{"compound": "Sn₃Ge₂Si₇", "space_group": "P3m1", "system": "biaxial ε_∥ = -1%, (11-20) plane", "method": "HSE06", "computed lowest direct bandgap [eV]": 0.677}
{"compound": "Nb₅Ir", "space_group": "Cmmm", "system": "at p = 4 GPa", "method": "r2SCAN", "first-shell Nb bond distance (max.) [angstrom]": 2.827, "ΔV/V [%]": -1.791}
{"compound": "TaV₂Si₆", "space_group": "C222", "system": "biaxial ε_∥ = +1.5%, (001) plane", "method": "r2SCAN", "first-shell Ta bond distance (max.) [angstrom]": 2.748, "strain perpendicular to the (001) plane [%]": -0.482}
{"compound": "ScPt5Ga2", "space_group": "I4/mmm", "method": "PET-OMAD-S (machine-learned potential)", "modulus of rigidity (Hill average) [GPa]": 66.47, "isotropic Young's modulus in the Voigt–Reuss–Hill (VRH) scheme [GPa]": 179.0, "elastic stiffness c11 [GPa]": 262.7, "elastic stiffness c12 [GPa]": 150.2, "elastic stiffness c13 [GPa]": 169.1, "elastic stiffness c33 [GPa]": 241.9}
{"compound": "Ta₂Mo₅Co", "space_group": "Pmmm", "method": "PBEsol", "magnetic moment per atom [μ_B/atom]": 0.18}
{"compound": "ordered W₀.₅Mo₀.₅Se₂", "space_group": "Amm2", "method": "HSE06+D3", "energy relative to the P-6m2 ordering with 0% unlike pairs [meV atom⁻¹]": -1.876}
{"compound": "Cr₃FeCo₄", "space_group": "I4/mmm", "system": "biaxial ε_∥ = +1.5%, (001) plane", "method": "PET-OMat-S (machine-learned potential)", "ΔE vs. the undeformed cell [meV atom⁻¹]": 4.189, "mean biaxial stress (tension positive) [GPa]": 4.097}
{"compound": "Pd₈Mn", "space_group": "I4/mmm", "system": "AFM, alternating (001) planes", "method": "HSE06", "magnetic moment per atom [μ_B/atom]": 0.00}
{"compound": "MoO₂", "space_group": "C2/m", "method": "PBEsol", "computed energy band gap [eV]": 0.00}
{"compound": "Pt8Li", "space_group": "I4/mmm", "method": "r2SCAN", "computed energy band gap [eV]": 0.00}
{"compound": "Al₅N₄P", "space_group": "I-4m2", "method": "MACE-MPA-0 (machine-learned potential)", "enthalpy of formation [eV atom⁻¹]": -1.20}
{"compound": "Hf2ZrSe5Te", "space_group": "P3m1", "method": "HSE06", "computed energy band gap [eV]": 0.00}
{"compound": "KSbF₆", "space_group": "R-3", "method": "r2SCAN", "volume per atom [Å^3/atom]": 14.6}
{"compound": "NiO", "space_group": "R-3m", "system": "+0.75% uniaxial deformation along [1-100]", "method": "PBEsol", "remark": "doubtful", "effective mass of electrons [m_0]": 0.90}
{"compound": "Au₅In₂Sn", "space_group": "I4/mmm", "method": "r2SCAN", "remark": "doubtful", "density of states within about 0.2 eV of the Fermi energy [states/eV per atom]": 0.290}
{"compound": "Ba₂SnTiO₆", "space_group": "Fm-3m", "system": "with the lattice vectors of Pb₂SnTiO₆", "method": "TASK", "computed energy band gap [eV]": 3.98}
{"compound": "PtSn₄", "space_group": "Ccce", "system": "[010]–[001] shear strain: +1.5%", "method": "PET-OMat-S (machine-learned potential)", "ΔE vs. the undeformed cell [meV atom⁻¹]": 0.367, "σ_shear [GPa]": 0.306}
{"compound": "RbAlAsH", "space_group": "P6₃mc", "system": "with the lattice vectors of RbAlPH", "method": "HSEsol", "computed lowest direct bandgap [eV]": 3.149, "reciprocal of the direction-averaged inverse hole effective mass [m_0]": 0.347}
{"compound": "FeCoPd₄", "space_group": "P2₁/m", "method": "PET-OMat-S (machine-learned potential)", "enthalpy of formation [eV atom⁻¹]": -0.03}
{"compound": "AuRhGeS4", "space_group": "Imma", "method": "WC", "reciprocal of the direction-averaged inverse hole effective mass [m_0]": 0.555}
{"compound": "MgTiCl₆", "space_group": "P3", "method": "GW (G₀W₀@r2SCAN)", "computed energy band gap [eV]": 4.12}
{"compound": "Sc₄FePt", "space_group": "P4/mmm", "method": "PBEsol", "remark": "doubtful", "c [angstrom]": 11.58}
{"compound": "CoPtNi₂Si₄", "space_group": "I4mm", "method": "r2SCAN", "density of states within about 0.2 eV of the Fermi energy [states/eV per atom]": 0.291, "modulus of rigidity (Hill average) [GPa]": 67.53, "isotropic Young's modulus in the Voigt–Reuss–Hill (VRH) scheme [GPa]": 179.3, "elastic stiffness c11 [GPa]": 275.4, "elastic stiffness c12 [GPa]": 165.7, "elastic stiffness c13 [GPa]": 116.9}
{"compound": "B₆As₅Sb", "space_group": "Pm", "method": "PBEsol", "reciprocal of the direction-averaged inverse hole effective mass [m_0]": 0.239, "modulus of rigidity (Hill average) [GPa]": 117.4, "isotropic Young's modulus in the Voigt–Reuss–Hill (VRH) scheme [GPa]": 272.1, "Poisson's ratio (Voigt–Reuss–Hill average)": 0.159, "empirical-model Hv [GPa]": 17.73}